First-principles data

hexagonal wurtzite Al0.75Sc0.25N with a cation-site Mg fraction of 2.08% and an anion-site O fraction of 2.08%, zero external stress, random alloy modelled by one Al35Sc12MgN47O SQS
functional: r²SCAN
remark: not checked against measurements
unit-cell parameter a: 3.225 Å
lattice parameter c: 5.019 Å

aqueous oxidation of the Si-Si bond of SiH-Si at a corner of a ten-atom cage cut from silicon and capped with H, as on a (111) face (a cluster model of silicon) by peracetic acid, concerted oxidation with 3 additional explicit waters, etchant concentration 1 mol L⁻¹
functional: r2SCAN-D4/SMD//B3LYP-D4
remark: this method missed its lab check
effective activation Gibbs energy at 25 °C (maximum rise above the lowest preceding minimum, reactants included): 77.2 kJ/mol
log₁₀(k_TST/s⁻¹) per bond (25 °C, [etchant] = 1 M): -0.7

hydroxylated (-111) surface of monoclinic ZrO2, with 4.5 bridging OH groups per nm², reaction O-H* + Ru(tmm)(CO)3 → O-Ru(CO)3(tmm·H)* (Ru(tmm)(CO)3 = tricarbonyl(trimethylenemethane)ruthenium) at a full inhibitor layer of trimethoxy(propyl)silane (bound by Si(nPr)(OMe)3 + H* → SiC5H13O2* + CH4O; 2.3 per nm²), surface cell area 1.33 nm², p = 10 Pa
functional: transition-state theory on rev-vdW-DF2//r2SCAN+rVV10
remark: not checked against measurements; from a constrained structure, not a true saddle; with estimated vibrations
Arrhenius activation energy of the surface reaction starting from the adsorbed state at 250 °C: 3.72 eV
base-10 logarithm of the unimolecular rate constant from the adsorbed state in s⁻¹ at 250 °C: -22.7
decadic logarithm of the reaction probability per incident molecule at 250 °C: -37.5

ZrF4 (β polymorph), (100) surface, ligand transfer F* + AlCl(CH3)2 → Cl* + AlF(CH3)2, which hands Cl to a top Zr atom (originally bonded to 6 F), 1.54 nm^2 surface supercell
functional: r2SCAN+rVV10
Bader charge of the reacting Zr at the TS: 2.84 e
Bader charge of the reacting F at the TS: -0.85 e
Bader charge of the reacting Al at the TS: 2.42 e
Bader charge of the reacting Cl at the TS: -0.65 e

the aqueous cleavage of the Si-N bond of Si(OSi(OH)3)(OH)2-NHSiH3 (a cluster model of nitride with silica on it) by water, 3 further explicit waters, in pure water, associative path
functional: r2SCAN-D4/SMD//B3LYP-D4
remark: this method missed its lab check; ωB97M-V's Si-N barriers are far below those from measured etch rates
effective activation Gibbs energy at 25 °C (maximum rise above the lowest preceding minimum, reactants included): 69.9 kJ/mol
log10 k (Eyring, per bond, k in s⁻¹, 25 °C, pure water): 0.5

gas-phase dissociative electron attachment e⁻ + WO2(NMe2)2 → WO2(NMe2)⁻ + NMe2
functional: PBE0-D3(BJ)//ωB97X-D3(BJ)
remark: not checked against measurements
0 K thermochemical limit for the reaction: 2.15 eV

Al(N(CH3)2)2F* → Al(N(CH3)2)2* + F* on the Al-terminated RuAl(100) surface
functional: r2SCAN+rVV10//rev-vdW-DF2
remark: the same calculation in rev-vdW-DF2 missed its lab check
Ea from the adsorbed reactant: 1.42 eV
transition-state level on the energy profile, with the gas-phase reactant as zero: -2.28 eV

wurtzite AlN co-doped with Ca (16.7% of cation sites) and Hf (16.7% of cation sites), (0001) epitaxial film, -2% biaxial strain, alloy modeled by one Al32Ca8Hf8N48 SQS
functional: r2SCAN+rVV10
remark: not checked against measurements
unit-cell parameter a: 3.232 Å
lattice parameter c: 5.244 Å